Calculated properties

zinc-blende GaAs, pair made of a missing Ga atom and an O atom occupying an As lattice site (v_Ga–O_As), spin magnetic moments of 2 and 1 μB in charge states 0 and -1, respectively | HISS (remark: such values missed their lab check) | photoluminescence linewidth at 0 K for recombination of a valence-band hole with the defect in charge state -1: 0.10 eV
bare Si0.5Ge0.5(100), with buckled dimers (p(2×2)), surface Ge atom (bonded to Si and 2 Ge, and to Ru of the adsorbate; 0.4 Å below the adsorbate-free surface's top heavy atom) beside intact adsorbed RuCp2, coverage 0.82 per nm² | HSE06 ΔSCF on r2SCAN+rVV10 geometries (remark: its lab check passed, but had no case like this; one random arrangement of the alloy; partly dissociated, with a bond stretched by over 18%; a 3p hole stands in for the 3d one) | BE(Ge 3d5/2) relative to E_vac of the surface prior to adsorption (single-line experimental calibration): 33.82 eV | XPS chemical shift of Ge 3d5/2 from the substrate component: -0.12 eV
silanol-terminated SiO2 (α-cristobalite, (101) face) with 4.9 single ≡Si–OH sites per nm², C atom (in C9H17N2O3Ti; bonded to H, 2 C and Ti) of the adsorbed product of the step O-Ti(C5H5)(NMe2)2* + O3 → O-Ti(NMe2)2(C5H5O3)* (earlier: TiCp(NMe2)3 binds at O-H and loses NMe2 as HNMe2), at a coverage of 0.61/nm² | r2SCAN ΔSCF on r2SCAN+rVV10 geometries (remark: not checked against measurements; the product may have lower forms) | core-level C 1s binding-energy shift (relative to C bonded to H, 2 C and Ti in gaseous TiCp(NMe2)3): -0.29 eV | initial-state part of the C 1s shift (relative to C bonded to H, 2 C and Ti in gaseous TiCp(NMe2)3): 0.36 eV | final-state (screening) part of the C 1s shift (relative to C bonded to H, 2 C and Ti in gaseous TiCp(NMe2)3): -0.65 eV
wurtzite GaN (space group P6_3mc), pair made of a Mg atom occupying a Ga lattice site and a Ca atom occupying a Ga lattice site (Mg_Ga–Ca_Ga), charge 0, spin 1, about C1 symmetry, nucleus: N with 3 Ga at 1.95 to 1.99 Å and 1 Ca at 2.27 Å, 3.85 Å from the atom with the most spin | r2SCAN on HSE06 geometries (remark: in a test radical the isotropic part was over 25% off the all-electron value) | isotropic ¹⁴N hfcc: 17.8 MHz | ¹⁴N anisotropic hyperfine constant b (A∥ = a + 2b): 13.0 MHz
(Sr, Nb)-codoped t-HfO2 (P42/nmc) with dopants on 6.25% and 12.5% of cation sites, respectively, stress-free, Hf26Nb4Sr2O64 SQS supercell, one configuration | DFT (PBEsol) (remark: the same calculation in r2SCAN+rVV10 missed its lab check; the tetragonal cell is distorted, and is tetragonal only on average) | total energy difference with respect to the polar Pca2_1 polymorph: 22.9 meV per formula unit
reaction Ni(Me-amd)2(g) + 2 Al(CH3)3(g) → NiAl(s) + Al(Me-amd)(CH3)2(g) + CH3NC(CH3)NCH2(g) + 1/2 H2(g) + 4 CH3(g), Me-amd: N,N'-dimethylacetamidinate | CCSD(T) with measured sublimation enthalpies and rev-vdW-DF2's formation energy of the solid | reaction enthalpy at 298 K: 4.51 eV
adsorbate-free Rh(111), surface Rh atom (bonded to 9 Rh, and to W of the adsorbate; 0.2 Å above the adsorbate-free surface's top heavy atom) beside the adsorbed product of the step WF6 → WF5* + F*, at a coverage of 1.01/nm² | r2SCAN+rVV10 (remark: the product may have lower forms) | minimum bond distance r_min(Rh–Rh): 2.68 Å | largest bond length d(Rh–Rh): 2.83 Å | rhodium–tungsten bond distance to the adsorbate: 2.32 Å
amorphous ternary oxide containing gallium and zinc in a mole ratio of 1 to 5, Zn atom (neighbours O at 2.00, 2.08 and 2.19 Å; H at 1.69 Å; nearest metal Zn at 2.71 Å; 1.69 Å from the defect) at an O vacancy with one H 2.8 Å away (charge -1; as H on metal; the missing O was bonded to 1 Ga and 2 Zn; the metals nearest to the vacant site are Zn at 1.5 Å, Ga at 1.6 Å, Zn at 1.9 Å, Zn at 3.2 Å and Zn at 3.5 Å) | HSE06 on r2SCAN geometries (remark: such values missed their lab check; a learned potential made the glass; metals trap two of the electrons, and in HSE06 such forms are almost never as stable as charge +1) | C_Q(⁶⁷Zn): -18.7 MHz | quadrupolar asymmetry: 0.75
thermally activated ALD of Ni2Al3 on aluminum-terminated Ni2Al3(10-11) with Ni(PF3)4 in the first half-cycle and Al(CH3CH(CH2)CH3)3 in the second, doses: 10 Pa for 2 s then 100 Pa for 10 s, with 5 s purges | a mean-field microkinetic model on r2SCAN+rVV10//rev-vdW-DF2 (worse than guessing on published processes) (remark: this model missed its lab check; the cycles deposit an excess of the co-reactant's metal; the co-reactant alone keeps depositing its own metal) | net growth per cycle of aluminum at a deposition temperature of 200 °C: 5800 atoms/nm² | net growth per cycle of nickel at a deposition temperature of 200 °C: 0.00 atoms/nm²
β-Ga2O3 (space group C2/m), In on Ga's site next to a vacancy of Ga, charge -3, on the Ga site with 4 O at 1.84 to 1.87 Å, the Ga site with 4 O at 1.84 to 1.87 Å, the Ga site with 4 O at 1.84 to 1.87 Å and the Ga site with 6 O at 1.94 to 2.08 Å, atom: O with 3 Ga at 1.98 to 2.02 Å and 1 In at 2.11 Å, 1.9 Å from the defect | HSE06 ΔSCF on r2SCAN geometries (remark: such values missed their lab check) | O 1s BE shift referenced to the same crystallographic site in the pristine host: -1.51 eV | O 1s core-level binding energy shift relative to the average over O sites in the perfect crystal: -1.41 eV
α-Al2O3 (space group R-3c), Y on Al's site next to interstitial O, charge +1, C1 symmetry | HSE06 at r2SCAN's lattice | length of the defect's O-O bond: 1.312 Å
Ba-doped, O-deficient tetragonal Hf0.75Zr0.25O2 (P42/nmc) with Ba on 6.25% of cation sites and compensating vacancies on 3.12% of O sites, stress-free, Hf23Zr7Ba2O62 SQS supercell, one configuration | HSE06 on r2SCAN+rVV10 geometries (remark: not checked against measurements; the tetragonal cell is distorted, and is tetragonal only on average) | offset of the highest occupied level from that of the polar Pca2_1 phase, aligned at the anions: -0.08 eV | conduction band minimum relative to that of the polar Pca21 phase (aligned at the anions): 0.23 eV
amorphous-phase Al3O3N, reaction Al-N + H2 → Al-H + H-N of one molecule with one Al-N bond, at one 1.93 Å Al–N bond picked for a low product, with the attacked Al bonded to 2 O and 2 N, and the leaving N to 4 Al at 100°, 107° and 107° to the bond | r2SCAN+rVV10 (remark: this method missed its lab check on reaction energies; a learned potential made the glass; other bonds change too; the search is unsure in glasses with a metal) | ΔrG at 25 °C and gas partial pressures of 1 bar each: 0.63 eV | ΔrG at 400 °C and gas partial pressures of 1 bar each: 1.15 eV | ΔrG at 900 °C and gas partial pressures of 1 bar each: 1.86 eV
a-In–Ga–Zn–O with cation ratio In:Ga:Zn = 1:3:6, O atom (bonded to 1 Ga and 2 Zn; 3.30 Å from the defect) at an O vacancy (charge 0; the missing O was bonded to 1 Ga and 3 Zn; nearest metals Ga at 1.6 Å, Zn at 1.7 Å, Zn at 1.8 Å, Zn at 2.7 Å and Zn at 3.0 Å) | r2SCAN meta-GGA (remark: such values missed their lab check; a learned potential made the glass) | ¹⁷O NMR quadrupolar coupling parameter C_Q: 4.38 MHz | quadrupolar asymmetry: 0.34
amorphous HfO2 with a surface fluorine density of 6.7 nm⁻², surface Hf atom (bonded to 5 O and F, and to C of the adsorbate; 3.4 Å below the adsorbate-free surface's top heavy atom) beside intact adsorbed Ru(EtCp)2, at a coverage of 0.84/nm² | HSE06 ΔSCF on r2SCAN+rVV10 geometries (remark: its lab check passed, but had no case like this; one small patch, and a learned potential made the glass; the surface is metastable, as it has a lower form; less sure, as electrons probably drifted into a level that the hole pulls down; less sure for a transition metal in a compound) | XPS chemical shift of Hf 4f7/2 from the substrate component: 0.63 eV
rutile GeO2 (P42/mnm) with a 6.25% Ta fraction on the Ge sublattice (2.2×10²¹ cm⁻³), periodically repeated neutral dopants, lattice constants fixed at the undoped r2SCAN values, no SOC | LAK on r2SCAN geometries (remark: not checked against measurements) | computed mean position of the majority-spin Ta d level in the band gap with respect to the valence band top: 3.13 eV | computed bottom of the majority-spin tantalum d band inside the band gap above the valence-band edge: 3.01 eV | computed upper edge of the majority-spin Ta d in-gap level relative to the VBM: 3.21 eV | occupancy of the majority-spin Ta d-like gap state: 99 % | tantalum share of the majority-spin Ta d band in the band gap: 77 %
reaction Ti(CH3CH(CH3)O)2* → TiO(CH3CH(CH3)O)* + CH3CHCH3* on N/Ti-terminated TiN(100) | rev-vdW-DF2 (remark: this method puts whole depositions too far uphill) | reaction energy with each species adsorbed separately: -0.23 eV
reaction Ru(C6H6)(chd)* → Ru(cyclo[CH2CHCHCHCHCH])(C6H6)* + H* on Ru(10-15) precovered with 5.9 CO per nm², 1.69 nm² cell, chd: 1,3-cyclohexadiene | RPBE//rev-vdW-DF2 (remark: an adsorbate's ring lies on the surface, and has nearly left its metal) | Ea from the adsorbed reactant: 0.98 eV
layered hexagonal Al0.75Sc0.25N alloyed with Zn and Zr (4.17% and 4.17% of the cation sublattice, respectively), flat layers imposed, stress-free, Al32Sc12Zr2Zn2N48 SQS supercell, one configuration | DFT-LDA (remark: not checked against measurements) | relative energy with respect to the wurtzite phase: 54.0 meV per formula unit
reaction MoO2Cl2(g) + 3/2 H2(g) + NH3(g) → MoN(s) + 2 HCl(g) + 2 H2O(g) | rev-vdW-DF2 (remark: this method missed its lab check, putting depositions too far uphill) | reaction energy without zero-point or thermal corrections: 0.21 eV | Gibbs reaction energy at 200 °C, all gases at 1 bar each: 0.00 eV | Gibbs reaction energy at 300 °C, all gases at 1 bar each: -0.06 eV | Gibbs reaction energy at 400 °C, all gases at 1 bar each: -0.11 eV
a-In–Ga–Zn–O with cation ratio In:Ga:Zn = 1:1:2, Ga atom (bonded to 4 O; 2.99 Å from the defect) at interstitial H (charge -1; as H on metal; nearest metals Zn at 1.6 Å, Zn at 1.9 Å, Ga at 2.5 Å, Zn at 2.6 Å and Ga at 3.0 Å) | r2SCAN meta-GGA (remark: not checked against measurements; a learned potential made the glass; usually not the lowest form at this charge; without the cell's charged background, about 0.2 eV higher per unit of positive charge; with the core hole its sign may differ) | Ga 1s XPS binding energy shift (initial-state approximation) referenced to the mean of all Ga sites in the defect-free film: -0.20 eV | initial-state Ga 1s core-level binding energy shift relative to the same atom in the defect-free structure: -0.03 eV
cubic InP (space group F-43m), substitutional Mn on the In site at the In-core 90° Shockley partial, Burgers vector 1/6⟨112⟩, line along ⟨110⟩, glide plane (111), core structure: glide set, with the double-period reconstruction, one defect per 16.7 Å of line | r2SCAN meta-GGA (remark: this method missed its lab check in Si) | segregation energy to the dislocation for charge state 0, sign chosen so that positive means attraction: 0.62 eV
2H-MoS2 (space group P6_3/mmc), pair made of H at an interstitial site and a Ti atom occupying a Mo lattice site (H_i–Ti_Mo), 2H polytype, at the measured lattice, charge -1, Cs symmetry, local vibrational mode: the 2nd highest of 3, a bend or wag of H across its bond to S | RPBE (remark: the structure may be metastable in r2SCAN) | harmonic vibrational frequency: 562 cm^-1
Co substituting for Si at the (011) twin boundary in MnP-type NiSi, 1.51 solute atoms per nm² | PBEsol + Landauer transport (remark: the same calculation in r2SCAN missed its lab check on pure metals' clean boundaries; the solute hardly binds there; the solute's site lies off the boundary plane; what a magnetic solute adds depends strongly on the functional; may not be converged) | spin-up specific resistance: 4.73 fΩ m² | RA_↓: 4.39 fΩ m²
the reaction CHC* → CH* + C* on Ru/Si-terminated CsCl-type RuSi(110) precovered with 14.4 Si per nm², 0.97 nm² cell | harmonic transition-state theory on RPBE//rev-vdW-DF2 (remark: the surface itself rearranges; an adsorbed state may be short-lived) | base-10 logarithm of the per-site reverse rate constant in s⁻¹ at 300 °C and unit coverages: -10.4
polar orthorhombic (Pca21) ZrO2 with V on 3.12% of the cation sites and N on 1.56% of the anion sites, stress-free, one quasi-random Zr31VO63N cell | DFT-LDA (remark: not checked against measurements) | average high-frequency dielectric constant ε∞: 5.63
amorphous In-Zn oxide (In:Zn = 1:1), O atom (bonded to 2 In and 1 Zn; to 2 In and 2 Zn without the defect; 3.47 Å from the defect) at an O vacancy (charge +2; the missing O was bonded to 1 In and 3 Zn; nearest metals In at 1.9 Å, Zn at 2.2 Å, Zn at 2.6 Å, Zn at 3.0 Å and Zn at 3.3 Å) | HSE06 on r2SCAN geometries (remark: such values missed their lab check; a learned potential made the glass; includes a lasting rearrangement of the glass) | ¹⁷O NMR quadrupolar coupling parameter C_Q: 5.56 MHz
Ge wet-etch step modeled by Ge-Ge cleavage of the GeH2(GeH3)-GeH3 cluster with HF in water, adduct-free direct pathway, 1 M etchant, 4 added explicit waters | ωB97M-V/SMD//B3LYP-D4 (remark: this method missed its lab check; a structure keeps a stray imaginary mode; ωB97M-V's barriers for Ge and SiGe are far above those from measured etch rates) | gas-phase electronic energy component of the Gibbs free energy of activation at 25 °C: 135.3 kJ/mol | solvation contribution to the Gibbs free energy of activation (implicit solvent, 25 °C): -20.6 kJ/mol | ZPE contribution to ΔG‡ at 25 °C: -9.2 kJ/mol | ΔH_therm contribution to ΔG‡(25 °C): 5.0 kJ/mol | activation entropy term −TΔS‡ at 25 °C: 42.0 kJ/mol
initially bare rutile SnO2(110), after replacing 4.7 O per nm² by 2 F each, reaction O(surface) + F2(g) → 2 F(surface) + 1/2 O2(g), 1.29 nm² cell | HSE06//r2SCAN+rVV10 (remark: not checked against measurements; sensitive to the slab's thickness) | ΔEr averaged over coverage from 0 to this value: -4.74 eV
In2O3 (Ia-3) with I on 2.08% of the O sites (9.5×10²⁰ cm⁻³), periodic array of neutral dopants, at the undoped r2SCAN lattice, no spin-orbit coupling | r2SCAN meta-GGA (remark: not checked against measurements) | computed mean energy of the second-lowest impurity band in the gap above the valence band edge: 0.56 eV | computed bottom of the second-lowest impurity band in the gap above the valence band edge: 0.54 eV | computed upper edge of the second-lowest in-gap impurity band relative to the VBM: 0.58 eV | occupancy of the second-lowest band of impurity states in the forbidden gap: 100 % | I weight of the second-lowest in-gap impurity band: 23 % | I neighbor projection of the second-lowest in-gap impurity band: 4 %
CoCp2 adsorbed on fluorinated bixbyite Y2O3(111), with 3.1 bridging F per nm², molecular adsorption, coverage 0.52 nm⁻² | r2SCAN+rVV10 | E_def,surf: 0.11 eV | distortion energy of the adsorbate, E_dist,ads: 0.03 eV | interaction energy between the distorted adsorbate and distorted surface: -1.40 eV | nonlocal vdW term of the adsorption energy: -0.46 eV
reaction HBr* + O* → OH* + Br* on Mo/Si-terminated tetragonal MoSi2(110) | rev-vdW-DF2 | TS Br···H distance (bond cleavage): 1.51 Å | hydrogen-oxygen distance in the activated complex (bond being formed): 1.79 Å | magnitude of the imaginary frequency at the transition state in the rigid-slab approximation: 188 cm^-1 | net Bader charge of the adsorbate at the transition state: -1.39 e | ZPE correction to the forward barrier: -0.01 eV